Calculated properties

compound & symmetry & system & theory & remark & result \\
\hline
Sc2TiS4 & Cmmm & - & PBEsol & - & ΔE_f -1.86 eV per atom \\
Mg2PbGePAs3 & P1 & - & HISS & without LO-TO splitting & highest Γ-point phonon frequency 373 cm⁻¹ \\
SrNiZnAl2 & I4mm & on the lattice of SrPtZnAl2 & HSEsol & - & density of states N(E) averaged over approximately E_F ± 0.2 eV 0.479 states/eV per atom \\
PdPt2TeS4Se & P1 & - & r2SCAN+D3(BJ) & - & a-axis length 6.234 Å; cell parameter along the b axis 6.235 Å; c-axis lattice parameter 6.251 Å; crystal density 7.843 g cm⁻³; average nearest-neighbor distance 2.432 Å \\
MgCdZn2Se2S2 & C2 & - & vdW-DF2 & - & electron band mass 0.12 m₀ \\
Li2Ga2STe3 & C2 & - & r2SCAN & without LO-TO splitting & highest Γ-point phonon frequency 356 cm⁻¹ \\
HfNbMo2N4 & P3m1 & - & vdW-DF3-opt1 & - & calculated bandgap energy 0.00 eV \\
Ga2Te3 (gallium(III) telluride) & I41md & +0.75% biaxial strain in the (001) plane & optPBE-vdW & - & strain energy 0.603 meV per atom; mean in-plane stress σ_∥ (positive = tensile) 0.390 GPa \\
Ba3CaFe2Se9 & P3m1 & - & HISS & not the ground state & net magnetic moment μ 0.02 μB per atom \\
Zn3Ta2O8 & Cmce & - & r2SCAN & doubtful & hole conductivity effective mass (directional harmonic mean) 2.669 m₀ \\
ordered Mg0.5Hg0.5S & Cm & - & PET-MAD-S 1.6 (machine-learned potential) & - & lowest optical-branch frequency at the BZ center (negative for an imaginary mode) 59.39 cm⁻¹ \\
HfAgZn2 & F-43m & - & PET-OMat-S (machine-learned potential) & - & incompressibility 106 GPa \\